HSE06 gives Cd1 F8 Li1 W1 (space group I-4) a computed least direct gap of 3.47 eV.

r2SCAN+rVV10 predicts that Cs2 H3 Rb1 (space group P-3m1) has a mean electron effective mass of 0.49 electron masses.

r2SCAN+rVV10 gives C4H8N2O2 (space group Pbca) a quadrupole coupling size (N) of 3.15 MHz and a highest NQR line (N) of 2.70 MHz.

r2SCAN+rVV10 predicts that Bi1 Sn4 (space group P2₁/c) has a field gradient Vzz (Bi) of 15.2 ×10²¹ V/m², a field gradient's asymmetry (Bi) of 0.51, a quadrupole coupling size (Bi) of 155 MHz and a highest NQR line (Bi) of 25.3 MHz.

r2SCAN+rVV10 predicts that Se4 Sn1 Y2 (space group Fd-3m) has a nearest neighbours (Sn–Se) of 2.83 Å and a nearest neighbours (Y–Se) of 2.86 Å.

r2SCAN+rVV10 predicts that C₂₆H₃₀Cu₂N₄O₁₀ (space group P-1) has a mean Bader basin volume (N) of 13.7 Å³, a mean Bader basin volume (H) of 6.1 Å³, a mean Bader basin volume (Cu) of 9.3 Å³, a mean Bader basin volume (C) of 8.5 Å³ and a mean Bader basin volume (O) of 15.5 Å³.

r²SCAN gives Al2 S4 Sr1 (space group Cccm) a mean electron effective mass of 0.70 electron masses.

r²SCAN predicts that B4 Co3 Ru3 Y2 (space group P2/m) has a log moment slope with log volume of 2.61 and a hydrostatic bulk modulus of 211 GPa.